Simulation summary

When a Zn atom (bonded to 4 O; 2.16 Å from the defect) at an O vacancy (charge +2; the missing O was bonded to 2 In and 2 Zn; nearest metals In at 2.0 Å, Zn at 2.2 Å, Zn at 2.3 Å, Ga at 3.4 Å and Ga at 3.8 Å) in amorphous InGaZnO4 of low density (5.24 g/cm³) is calculated with r2SCAN (remark: not checked against measurements; a learned potential made the glass; includes a lasting rearrangement of the glass; without the cell's charged background, about 0.2 eV higher per unit of positive charge; with the core hole its sign may differ), the ΔEB(Zn 1s, initial state) with respect to the pristine-film Zn average is 0.48 eV and the Zn 1s binding energy shift in the initial-state approximation, relative to the same atom without the defect is 0.54 eV.
We ran r2SCAN on a Zn atom (bonded to 4 O; 3.59 Å from the defect) at an O vacancy holding one H (charge -1; as H on metal; the missing O was bonded to 4 Zn; nearest metals Zn at 1.8 Å, Zn at 1.9 Å, Zn at 2.2 Å, Zn at 2.8 Å and Zn at 3.4 Å) in a-InZnO (In:Zn = 1:5) (remark: not checked against measurements; a learned potential made the glass; it may ionize in a larger cell; metals trap two of the electrons, and in HSE06 such forms are almost never as stable as charge +1; without the cell's charged background, about 0.2 eV higher per unit of positive charge; with the core hole its sign may differ) and found that its ΔEB(Zn 1s, initial state) with respect to the pristine-film Zn average is -0.14 eV and its Zn 1s binding energy shift in the initial-state approximation, relative to the same atom without the defect is -0.12 eV.
When a Zn atom (bonded to 2 O and 2 H; to 4 O without the defect; 1.64 Å from the defect) at an O vacancy holding two H (charge 0; as two H on metals; the missing O was bonded to 1 Ga and 3 Zn; nearest metals Zn at 1.6 Å, Ga at 1.9 Å, Zn at 1.9 Å, Zn at 3.0 Å and Zn at 3.2 Å) in a-GaZnO (Ga:Zn = 1:2) is calculated with r2SCAN (remark: not checked against measurements; a learned potential made the glass; with the core hole its sign may differ), the ΔEB(Zn 1s, initial state) with respect to the pristine-film Zn average is 0.54 eV and the Zn 1s binding energy shift in the initial-state approximation, relative to the same atom without the defect is 0.31 eV.
When a Zn atom (bonded to 4 O; 2.40 Å from the defect) at interstitial H (charge +1; as a hydroxyl; nearest metals Zn at 2.4 Å, Zn at 2.4 Å, Zn at 2.5 Å, Ga at 2.6 Å and Ga at 2.7 Å) in a-GaZnO (Ga:Zn = 1:1) is calculated with r2SCAN (remark: not checked against measurements; a learned potential made the glass; includes a lasting rearrangement of the glass; without the cell's charged background, about 0.2 eV higher per unit of positive charge; with the core hole its sign may differ), the ΔEB(Zn 1s, initial state) with respect to the pristine-film Zn average is 0.12 eV and the Zn 1s binding energy shift in the initial-state approximation, relative to the same atom without the defect is -0.17 eV.
We ran r2SCAN on a Zn atom (bonded to 5 O; 3.39 Å from the defect) at an O vacancy (charge +2; the missing O was bonded to 1 Ga and 3 Zn; nearest metals Zn at 1.9 Å, Zn at 2.4 Å, Ga at 2.8 Å, Zn at 3.0 Å and Zn at 3.1 Å) in a-In–Ga–Zn–O with cation ratio In:Ga:Zn = 1:3:6 (remark: not checked against measurements; a learned potential made the glass; without the cell's charged background, about 0.2 eV higher per unit of positive charge; with the core hole its sign may differ) and found that its ΔEB(Zn 1s, initial state) with respect to the pristine-film Zn average is 0.00 eV and its Zn 1s binding energy shift in the initial-state approximation, relative to the same atom without the defect is 0.08 eV.
We ran r2SCAN on a Zn atom (bonded to 4 O; 3.57 Å from the defect) at an O vacancy holding one H (charge +1; as H on metal; the missing O was bonded to 1 In, 1 Ga and 2 Zn; nearest metals Ga at 1.8 Å, Zn at 2.0 Å, In at 2.1 Å, Zn at 2.7 Å and Zn at 3.0 Å) in amorphous In-Ga-Zn oxide (In:Ga:Zn = 5:1:6) (remark: not checked against measurements; a learned potential made the glass; without the cell's charged background, about 0.2 eV higher per unit of positive charge; with the core hole its sign may differ) and found that its ΔEB(Zn 1s, initial state) with respect to the pristine-film Zn average is -0.10 eV and its Zn 1s binding energy shift in the initial-state approximation, relative to the same atom without the defect is 0.21 eV.
We ran r2SCAN on a Zn atom (bonded to 4 O; 3.40 Å from the defect) at an O vacancy (charge +2; the missing O was bonded to 3 Ga; nearest metals Ga at 2.5 Å, Ga at 2.7 Å, Ga at 3.3 Å, Zn at 3.3 Å and Zn at 3.4 Å) in a-In–Ga–Zn–O with cation ratio In:Ga:Zn = 1:2:1 (remark: not checked against measurements; a learned potential made the glass; includes a lasting rearrangement of the glass; without the cell's charged background, about 0.2 eV higher per unit of positive charge; with the core hole its sign may differ) and found that its ΔEB(Zn 1s, initial state) with respect to the pristine-film Zn average is 0.58 eV and its Zn 1s binding energy shift in the initial-state approximation, relative to the same atom without the defect is 0.42 eV.
We ran r2SCAN on a Zn atom (bonded to 4 O and 1 H; to 5 O without the defect; 1.85 Å from the defect) at an O vacancy holding one H (charge -1; as H on metal; the missing O was bonded to 1 Ga and 3 Zn; nearest metals Ga at 1.6 Å, Zn at 1.6 Å, Ga at 2.0 Å, Ga at 3.2 Å and Ga at 3.3 Å) in a-In–Ga–Zn–O with cation ratio In:Ga:Zn = 1:3:2 (remark: not checked against measurements; a learned potential made the glass; it may ionize in a larger cell; metals trap two of the electrons, and in HSE06 such forms are almost never as stable as charge +1; without the cell's charged background, about 0.2 eV higher per unit of positive charge; with the core hole its sign may differ) and found that its ΔEB(Zn 1s, initial state) with respect to the pristine-film Zn average is -0.02 eV and its Zn 1s binding energy shift in the initial-state approximation, relative to the same atom without the defect is 0.15 eV.